First-principles data

According to r2SCAN meta-GGA, Ba3UN4 in Fmm2, no. 42 has a minimum uranium–nitrogen bond distance d_min of 2.02 Å and a minimum barium–nitrogen bond distance d_min of 2.79 Å.

At the r2SCAN meta-GGA level, BaCu10P4 in C2/m, no. 12 shows a minimum copper–phosphorus bond distance d_min of 2.25 Å and a minimum barium–phosphorus bond distance d_min of 3.17 Å.

At the r2SCAN+rVV10 level, Fr2Pd3Te4 in Fmmm, no. 69 shows a minimum palladium–tellurium bond distance d_min of 2.63 Å and a minimum francium–tellurium bond distance d_min of 4.01 Å.

According to r2SCAN meta-GGA, AgZnF6 in R-3, no. 148 has a minimum zinc–fluorine bond distance d_min of 1.98 Å and a minimum silver–fluorine bond distance d_min of 1.99 Å.

According to r2SCAN+U, Li3TiV3O8 in C2/m, no. 12 has a minimum titanium–oxygen bond distance d_min of 1.95 Å, a minimum vanadium–oxygen bond distance d_min of 2.00 Å and a minimum lithium–oxygen bond distance d_min of 2.14 Å.

According to r2SCAN+rVV10, C10H12N2O4S in P-1, no. 2 has a minimum hydrogen–nitrogen bond distance d_min of 1.01 Å, a minimum carbon–hydrogen bond distance d_min of 1.08 Å, a minimum carbon–oxygen bond distance d_min of 1.22 Å, a minimum carbon–nitrogen bond distance d_min of 1.33 Å, a dNN(C–C) of 1.37 Å and a minimum carbon–sulfur bond distance d_min of 1.76 Å.

According to r2SCAN+rVV10, NaLa2S3 in Immm has a minimum lanthanum–sulfur bond distance d_min of 2.90 Å and a minimum sodium–sulfur bond distance d_min of 2.91 Å.

According to r2SCAN meta-GGA, Mo2IrPt in Pmm2 has a minimum molybdenum–iridium bond distance d_min of 2.73 Å and a minimum molybdenum–platinum bond distance d_min of 2.73 Å.